Q: What does r²SCAN give for rhombohedral CuSr<sub>2</sub>O<sub>2</sub>I (R-3m)?
A: The mean atomic volume is 23.9 Å³ per atom.

Q: What does r²SCAN give for Ag2Zn3Al2 (C2/m)?
A: The mean atomic volume is 15.7 Å³ per atom.

Q: What does r²SCAN+rVV10 give for Ba2ZnGaN (P21/m)?
A: The mean atomic volume is 27.0 Å³ per atom.

Q: What does r²SCAN give for rhombohedral Pu<sub>7</sub>O<sub>12</sub> (R-3)?
A: The mean atomic volume is 15.1 Å³ per atom.

Q: What does r²SCAN give for cubic FeMnZr<sub>2</sub> (Fm-3m)?
A: The mean atomic volume is 17.9 Å³ per atom.

Task: estimate the r²SCAN+rVV10 result for rhombohedral GaRhCa<sub>2</sub> (R3m).
Answer: mean atomic volume 28.1 Å³ per atom

Q: What does r²SCAN give for monoclinic Ag<sub>3</sub>PtBa<sub>6</sub> (P2<sub>1</sub>/c)?
A: The mean atomic volume is 42.7 Å³ per atom.

Q: What does r²SCAN give for monoclinic Np<sub>3</sub>CdRb<sub>2</sub>O<sub>12</sub> (C2/c)?
A: The mean atomic volume is 18.5 Å³ per atom.

Q: What does r²SCAN+rVV10 give for Br6HgNpSr (P312)?
A: The mean atomic volume is 39.4 Å³ per atom.

Task: estimate the r²SCAN+rVV10 result for tetragonal Ba<sub>7</sub>Sb<sub>3</sub>O<sub>2</sub> (I4/mmm).
Answer: mean atomic volume 33.9 Å³ per atom

Q: What does r²SCAN+rVV10 give for La2PTe (R3m)?
A: The mean atomic volume is 30.7 Å³ per atom.

Task: estimate the r²SCAN result for Y2Ni2Ga (Immm).
Answer: mean atomic volume 18.4 Å³ per atom